compound, space group, case, theory, remark, result
orthorhombic Al₂TiLa₃O₉, Cmmm, "V_Al× defect, 30-site supercell", DFT (r2SCAN), -, average outward relaxation of the first-neighbor shell around the defect 0.143 Å; displacement d_max of the most displaced host atom 0.341 Å
cubic Zn₇V, Fm-3m, "Zn_V× defect, V-rich environment, 32 atoms per supercell", r2SCAN+D3(BJ)-ATM, "doubtful: the cells may be in different spin or electronic states, so their differences needn't come from the stated change", ΔEf 0.75 eV